Simulation summary

Calculations on Ru2VO4F2 (Pmn21) with r²SCAN+U (remark: the magnetic order is undecided) yield a maximum local magnetic moment of 1.78 μ_B, a net magnetization of 0.00 T, a magnitude of the spin polarization at the Fermi level of 0.00 % and an E(lowest non-FM order) − E(FM) of -3 meV per magnetic atom.
With r²SCAN, we obtain for Ge1 Li2 Mn2 O5 (Imm2, orthorhombic) a maximum local magnetic moment of 3.75 μ_B, a net magnetization of 0.00 T and an E(lowest non-FM order) − E(FM) of -240 meV per magnetic atom.